Simulation summary

Na2 P1 S4 Tl1 (space group I-42m) by PET-OMat-S (machine-learned potential) (remark: without LO-TO splitting) => maximum zone-center phonon frequency (no LO-TO splitting) 511 cm⁻¹
ordered Mg0.4Cd0.2Zn0.4O (space group R-3m) by PBEsol => long-wavelength index of refraction (isotropic average) 2.146
Ag1 In1 O8 Te2 (space group C2/m) by PET-MAD-S 1.6 (machine-learned potential) (remark: doubtful: it relaxed to a cell whose proportions differ from the given one's by over 8%) => average volume per atom 16.0 Å3/atom
C2 Si1 Ti1 (space group P3m1) by PET-MAD-S 1.6 (machine-learned potential) => average volume per atom 11.7 Å3/atom